We ran SOGGA on the (11-20) surface of Ca2LaBiO6 (space group R-3) (9.0 Å film) (remark: doubtful: it includes the strain energy of another functional's geometry) and found that its surface energy γ is 0.9 J/m².
When a neutral vanadium vacancy defect (Va$_{\mathrm{V}}$) (7-fold site) in V$_2$Se$_3$ (space group C2/m) (30-atom cell, V-rich) is calculated with r2SCAN+D3(BJ) (remark: doubtful), the ΔE$_f$ is 2.4 eV.
When Re substituting for Au in purple plague (AuAl2) (space group Fm-3m) (1 in 16) is calculated with BEEF-vdW (remark: doubtful: it includes the strain energy of another functional's geometry), the substitution energy E$_{sub}$ is 1.4 eV.
When the (110) surface of ThNiPb (space group F-43m) (9.3 Å film) is calculated with PBEsol, the surface energy γ is 1.4 J/m².
We ran PBEsol on a neutral Si vacancy (site 4 of 4) in CrSi4P4 (space group P1) (36-atom cell) and found that its mean radial shift ⟨Δr⟩ of the defect's first neighbours (negative if inward) is -0.135 Å and its largest host-atom relaxation distance is 0.494 Å.
When neutral Ta on the Nb site (Ta$_{\mathrm{Nb}}$) (site 1 of 2) in TiTa$_3$Nb$_2$C$_3$ (space group P3m1) (36-atom cell) is calculated with HISS, the mean density of states in a window of roughly ±0.4 eV centred on E$_F$ is 0.290 states/eV per atom.
When a neutral Li vacancy defect (Vac$_{\mathrm{Li}}$) in Na$_2$LiRhH$_6$ (space group Fm$\bar{3}$m) (40-atom cell, from the pure elements) is calculated with WC, the ΔE$_f$ is 3.2 eV.
We ran HSE06 on NbW$_2$Mo$_4$(110) surface (space group I4mm) (11.1 Å film) (remark: doubtful) and found that its mean density of states in a window of roughly ±0.2 eV centred on E$_F$ is 0.536 states/eV per atom.